- Pb2Zn2S3Te in Amm2: hybrid DFT (HSE06) theoretical lowest direct bandgap 1.870 eV, hole conductivity effective mass (directional harmonic mean) 0.560 mₑ